| compound | system | functional | remark | Bader charge of the reacting Mg atom at the transition state [e] | Bader charge of the reacting O atom at the transition state [e] | Bader charge of the reacting C atom at the transition state [e] | Bader charge of the reacting I atom at the transition state [e] |
|---|---|---|---|---|---|---|---|
| (100) face of MgO with no preadsorbed species | etch step CF3I(g) → CF3 (on 2 Mg and 1 O) + I (on 2 Mg), with the surface's Mg-O parted (CF3I breaking its C-I bond), 1.41 nm² slab model | r2SCAN+rVV10 | charges from the smooth valence density | 1.67 | -1.32 | 1.92 | -0.36 |